r2SCAN+rVV10 predicts that melt-quenched amorphous (Ge₀.₄Zr₀.₄Hf₀.₂)O₂ (remark: a learned potential made the glass) has a minimum thermal conductivity at 300 K (Cahill-Pohl model) of 0.96 W/mK, a high-T Cahill-Watson-Pohl minimum thermal conductivity of 1.1 W/mK, a P-wave velocity V_P of 5.15 km s⁻¹ and a v_T of 2.76 km s⁻¹.
r2SCAN+rVV10 predicts that melt-quenched amorphous arsenic-tellurium (37 at.% As and 63 at.% Te) (remark: a learned potential made the glass; its conductivities tend to be high) has a minimum thermal conductivity at 300 K (Cahill-Pohl model) of 0.24 W/mK, a high-T Cahill-Watson-Pohl minimum thermal conductivity of 0.24 W/mK, a P-wave velocity V_P of 2.16 km s⁻¹ and a v_T of 1.18 km s⁻¹.
r2SCAN+rVV10 gives melt-quenched amorphous Zr₃₂.₉Al₃.₇O₄₇.₆N₁₅.₉ (remark: a learned potential made the glass) a minimum thermal conductivity at 300 K (Cahill-Pohl model) of 1.1 W/mK, a high-T Cahill-Watson-Pohl minimum thermal conductivity of 1.3 W/mK, a P-wave velocity V_P of 6.24 km s⁻¹ and a v_T of 3.27 km s⁻¹.
r2SCAN+rVV10 gives melt-quenched amorphous Pb-doped Ta₂O₅ (20 cation % Pb) (remark: a learned potential made the glass) a minimum thermal conductivity at 300 K (Cahill-Pohl model) of 0.63 W/mK, a high-T Cahill-Watson-Pohl minimum thermal conductivity of 0.66 W/mK, a P-wave velocity V_P of 3.43 km s⁻¹ and a v_T of 1.88 km s⁻¹.
r2SCAN+rVV10 predicts that melt-quenched amorphous Si₂₃.₁Al₁₄.₂O₅₃.₃N₉.₄ (remark: a learned potential made the glass; the cells have voids) has a minimum thermal conductivity at 300 K (Cahill-Pohl model) of 1.3 W/mK, a high-T Cahill-Watson-Pohl minimum thermal conductivity of 1.6 W/mK, a P-wave velocity V_P of 7.14 km s⁻¹ and a v_T of 4.11 km s⁻¹.
r2SCAN+rVV10 gives melt-quenched amorphous antimony-selenium (48 at.% Sb and 52 at.% Se) (remark: a learned potential made the glass; its conductivities tend to be high) a minimum thermal conductivity at 300 K (Cahill-Pohl model) of 0.27 W/mK, a high-T Cahill-Watson-Pohl minimum thermal conductivity of 0.27 W/mK, a P-wave velocity V_P of 2.28 km s⁻¹ and a v_T of 1.24 km s⁻¹.
r2SCAN+rVV10 gives melt-quenched amorphous Nb-Al-Te-O (cation ratio Nb:Al:Te = 35:7:58) (remark: a learned potential made the glass) a minimum thermal conductivity at 300 K (Cahill-Pohl model) of 0.66 W/mK, a high-T Cahill-Watson-Pohl minimum thermal conductivity of 0.70 W/mK, a P-wave velocity V_P of 3.58 km s⁻¹ and a v_T of 2.07 km s⁻¹.
r2SCAN+rVV10 predicts that melt-quenched amorphous Al-Zn-Si-O (cation ratio Al:Zn:Si = 57:37:6) (remark: a learned potential made the glass) has a minimum thermal conductivity at 300 K (Cahill-Pohl model) of 1.2 W/mK, a high-T Cahill-Watson-Pohl minimum thermal conductivity of 1.5 W/mK, a P-wave velocity V_P of 6.57 km s⁻¹ and a v_T of 3.49 km s⁻¹.
r2SCAN+rVV10 predicts that melt-quenched amorphous Al₃₁.₈La₆.₇Ba₆.₃O₃₇.₅N₁₇.₇ (remark: a learned potential made the glass) has a minimum thermal conductivity at 300 K (Cahill-Pohl model) of 1.0 W/mK, a high-T Cahill-Watson-Pohl minimum thermal conductivity of 1.2 W/mK, a P-wave velocity V_P of 5.99 km s⁻¹ and a v_T of 3.25 km s⁻¹.
r2SCAN+rVV10 predicts that melt-quenched amorphous germanium-selenium-sulfur (8 at.% Ge, 61 at.% Se and 31 at.% S) (remark: a learned potential made the glass; its conductivities tend to be high) has a minimum thermal conductivity at 300 K (Cahill-Pohl model) of 0.25 W/mK, a high-T Cahill-Watson-Pohl minimum thermal conductivity of 0.26 W/mK, a P-wave velocity V_P of 2.15 km s⁻¹ and a v_T of 1.12 km s⁻¹.
r2SCAN+rVV10 gives melt-quenched amorphous Y-Zr-La-O (cation ratio Y:Zr:La = 36:35:29) (remark: a learned potential made the glass) a minimum thermal conductivity at 300 K (Cahill-Pohl model) of 0.87 W/mK, a high-T Cahill-Watson-Pohl minimum thermal conductivity of 0.97 W/mK, a P-wave velocity V_P of 5.05 km s⁻¹ and a v_T of 2.66 km s⁻¹.
r2SCAN+rVV10 gives melt-quenched amorphous In-Ga-Zn-Si-O (cation ratio In:Ga:Zn:Si = 55:17:17:11) (remark: a learned potential made the glass) a minimum thermal conductivity at 300 K (Cahill-Pohl model) of 0.93 W/mK, a high-T Cahill-Watson-Pohl minimum thermal conductivity of 1.0 W/mK, a P-wave velocity V_P of 5.11 km s⁻¹ and a v_T of 2.54 km s⁻¹.
r2SCAN+rVV10 gives amorphous Hf79Zr15Ba6 oxide (remark: a learned potential made the glass) a minimum thermal conductivity at 300 K (Cahill-Pohl model) of 0.88 W/mK, a high-T Cahill-Watson-Pohl minimum thermal conductivity of 0.97 W/mK, a P-wave velocity V_P of 4.75 km s⁻¹ and a v_T of 2.39 km s⁻¹.
r2SCAN+rVV10 gives amorphous Hf69Sc16Ti15 oxide (remark: a learned potential made the glass) a minimum thermal conductivity at 300 K (Cahill-Pohl model) of 0.95 W/mK, a high-T Cahill-Watson-Pohl minimum thermal conductivity of 1.1 W/mK, a P-wave velocity V_P of 4.97 km s⁻¹ and a v_T of 2.55 km s⁻¹.
r2SCAN+rVV10 gives melt-quenched amorphous Al₃₂.₆Zr₈.₇O₄₄.₁N₁₄.₇ (remark: a learned potential made the glass) a minimum thermal conductivity at 300 K (Cahill-Pohl model) of 1.4 W/mK, a high-T Cahill-Watson-Pohl minimum thermal conductivity of 1.8 W/mK, a P-wave velocity V_P of 7.78 km s⁻¹ and a v_T of 4.24 km s⁻¹.
r2SCAN+rVV10 gives melt-quenched amorphous Ti/Hf-doped Al₂O₃ (14 cation % Ti and 9 cation % Hf) (remark: a learned potential made the glass) a minimum thermal conductivity at 300 K (Cahill-Pohl model) of 1.4 W/mK, a high-T Cahill-Watson-Pohl minimum thermal conductivity of 1.7 W/mK, a P-wave velocity V_P of 7.32 km s⁻¹ and a v_T of 3.93 km s⁻¹.
r2SCAN+rVV10 predicts that melt-quenched amorphous Sn-Si-Zn-O (cation ratio Sn:Si:Zn = 66:27:7) (remark: a learned potential made the glass) has a minimum thermal conductivity at 300 K (Cahill-Pohl model) of 0.92 W/mK, a high-T Cahill-Watson-Pohl minimum thermal conductivity of 1.0 W/mK, a P-wave velocity V_P of 4.93 km s⁻¹ and a v_T of 2.61 km s⁻¹.
r2SCAN+rVV10 predicts that melt-quenched amorphous germanium-arsenic-selenium (42 at.% Ge, 24 at.% As and 34 at.% Se) (remark: a learned potential made the glass; its conductivities tend to be high) has a minimum thermal conductivity at 300 K (Cahill-Pohl model) of 0.40 W/mK, a high-T Cahill-Watson-Pohl minimum thermal conductivity of 0.42 W/mK, a P-wave velocity V_P of 3.08 km s⁻¹ and a v_T of 1.71 km s⁻¹.
r2SCAN+rVV10 predicts that melt-quenched amorphous Zn-doped SiO₂ (18 cation % Zn) (remark: a learned potential made the glass) has a minimum thermal conductivity at 300 K (Cahill-Pohl model) of 0.97 W/mK, a high-T Cahill-Watson-Pohl minimum thermal conductivity of 1.1 W/mK, a P-wave velocity V_P of 5.36 km s⁻¹ and a v_T of 3.17 km s⁻¹.
r2SCAN+rVV10 gives amorphous C53B28Si19 at 2.455 g/cm³ (remark: a learned potential made the glass) a minimum thermal conductivity at 300 K (Cahill-Pohl model) of 1.7 W/mK, a high-T Cahill-Watson-Pohl minimum thermal conductivity of 2.9 W/mK, a P-wave velocity V_P of 11.0 km s⁻¹ and a v_T of 6.58 km s⁻¹.
r2SCAN+rVV10 gives melt-quenched amorphous germanium-arsenic-tellurium (24 at.% Ge, 20 at.% As and 56 at.% Te) (remark: a learned potential made the glass; its conductivities tend to be high) a minimum thermal conductivity at 300 K (Cahill-Pohl model) of 0.26 W/mK, a high-T Cahill-Watson-Pohl minimum thermal conductivity of 0.26 W/mK, a P-wave velocity V_P of 2.30 km s⁻¹ and a v_T of 1.24 km s⁻¹.
r2SCAN+rVV10 predicts that amorphous Al80P20 oxide (remark: a learned potential made the glass) has a minimum thermal conductivity at 300 K (Cahill-Pohl model) of 1.3 W/mK, a high-T Cahill-Watson-Pohl minimum thermal conductivity of 1.6 W/mK, a P-wave velocity V_P of 7.07 km s⁻¹ and a v_T of 3.84 km s⁻¹.
r2SCAN+rVV10 gives melt-quenched amorphous Si₃₁.₂La₁₀.₄O₁₉.₃N₃₉.₁ (remark: a learned potential made the glass) a minimum thermal conductivity at 300 K (Cahill-Pohl model) of 1.2 W/mK, a high-T Cahill-Watson-Pohl minimum thermal conductivity of 1.4 W/mK, a P-wave velocity V_P of 6.73 km s⁻¹ and a v_T of 3.73 km s⁻¹.
r2SCAN+rVV10 gives melt-quenched amorphous SiC₀.₇₅₄ (2.589 g/cc) (remark: a learned potential made the glass) a minimum thermal conductivity at 300 K (Cahill-Pohl model) of 1.5 W/mK, a high-T Cahill-Watson-Pohl minimum thermal conductivity of 2.1 W/mK, a P-wave velocity V_P of 9.33 km s⁻¹ and a v_T of 5.97 km s⁻¹.